Cu1 Se3 Sr1 Y1 (P21/m); r²SCAN; average distance from the Y site to its 6 nearest neighbors 2.861 Å
As1 Bi2 Sb1 Y4 (P2/m); r²SCAN; average distance from the Y site to its 6 nearest neighbors 3.086 Å